Crystal, Symmetry, Case, Functional, Remark, E_surf [J m⁻²]
MgHf2Ni2, P4/mbm, "(100) surface, 3.6 Å film", MACE-MPA-0 (machine-learned potential), -, 1.72
Mg3Hf2, R-3m, "(11-20) surface, 6.3 Å film", r2SCAN meta-GGA, -, 1.34
Cd2Hg3S2Te3, "R3m, No. 160", "(11-20) slab, 4.4-Å-thick slab", r2SCAN meta-GGA, -, 0.15
HfZrB4, "P6/mmm, No. 191", "(11-20) slab, 4.7-Å-thick slab", DFT (PBEsol), -, 3.75
MgZrPtAg, "F-43m, No. 216", "(110) slab, 9.3-Å-thick slab", r2SCAN meta-GGA, -, 1.31
La3Mn2N5, Immm, "(010) surface, 5.6 Å film", PET-OMat-S (machine-learned potential), not the ground state, 1.26
Ta2NbGe2, "P4/mbm, No. 127", "(100) slab, 3.4-Å-thick slab", DFT-LDA, doubtful: it includes the strain energy of another functional's geometry, 2.63
Mg5Bi, R32, "(10-10) surface, 4.8 Å film", HSE03, doubtful: it includes the strain energy of another functional's geometry, 0.56